compound, space group, case, functional, remark, mean atomic volume [Å³ per atom]
calcium trisulfide, Aea2, "biaxial ε_∥ = -1.5%, (001) plane", PET-OMAD-S (machine-learned potential), -, 21
Cd4SnSe3Te2, R3m, -, PET-OMAD-S (machine-learned potential), -, 25
chalcopyrite copper gallium telluride, -, -, PET-OMAD-S (machine-learned potential), -, 27
Ti4C2PSe, P-6m2, -, LDA, -, 12
Ga2AlB2P5, Cm, -, SOGGA11, -, 16
ScZrIn, Cmcm, -, HSE06, "doubtful: a missing or small moment may come from starting with too little spin, or none", 23
Ga4BAs5, R3m, -0.5% [11-20] uniaxial strain, PBE0, -, 21
Y2Si3Al3, Pmmm, -, LDA, -, 17
Ac2Lu2Te5S, Cm, -, BEEF-vdW, -, 34
Pb4SiGe3, P3m1, -, PBEsol, -, 31
Si5GeP8, Cc, -, PET-MAD-S 1.6 (machine-learned potential), -, 21
Ag2SnCdCl6, R3, -, PBEsol, -, 25